DFT results

Compound & System & Method & Remark & Vacuum level at the polarization's positive face minus that at its negative face [eV] \\
\hline
a free-standing (111) film of 5 cation layers cut from polar orthorhombic (Pca21) HfO2 & polar axis c, with 2 H2O taken up on each face per 45 Å² cell & PBEsol on r2SCAN+rVV10 geometries & not checked against measurements; sensitive to the arrangement of H & -1.47 \\